DFT results

Compound & Space group & Method & Remark & ΔE$_{f}$ [eV per atom] \\
\hline
Sr2OTe & P4/nmm & DFT (PBEsol) & - & -2.28 \\
AlTaPt$_{2}$ & Pmm2 & DFT-LDA & doubtful: it includes the strain energy of another functional's geometry & -0.72 \\
Sr$_{2}$In$_{2}$O$_{2}$Te$_{3}$ & C2/m & r²SCAN+D4 & doubtful: it includes the strain energy of another functional's geometry & -1.60 \\
Cd$_{4}$SeO$_{3}$ & P$\bar{4}$3m & r2SCAN meta-GGA & - & -0.99 \\
N$_{2}$Se$_{3}$O & Cc & rVV10 & - & 0.40 \\
InY$_{4}$Zn$_{2}$Al & R$\bar{3}$m & HSE06 hybrid DFT & - & -0.49 \\
NaBaSb & P4/nmm & PET-OMat-S (machine-learned potential) & - & -0.83 \\
ZrNb$_{3}$C$_{3}$ & R3m & MS0 & - & -0.53 \\
K2MgGeTe4 & I-42m & DFT (PBEsol) & - & -0.68 \\
Ca$_{2}$RhPt$_{3}$ & R$\bar{3}$m & optB88-vdW & - & -0.94 \\
BaZnIn$_{2}$Ge & Imm2 & PET-OMat-S (machine-learned potential) & - & -0.33 \\
Co$_{3}$Ag$_{2}$Cu & C2/m & r2SCAN meta-GGA & doubtful: it includes the strain energy of another functional's geometry & 0.29 \\